First-principles data

Calculations on cubic MgCu$_2$ (Fd$\bar{3}$m) with optB88-vdW yield an elastic constant C$_{33}$ of 127 GPa, an elastic constant C$_{44}$ of 43.1 GPa and an elastic constant C$_{66}$ of 43.1 GPa. As measured, it has a C44 of 42.3 GPa.
Calculations on α-germanium telluride (R3m) with DFT-LDA yield an elastic constant C$_{33}$ of 60.1 GPa, an elastic constant C$_{44}$ of 44.6 GPa and an elastic constant C$_{66}$ of 46.9 GPa.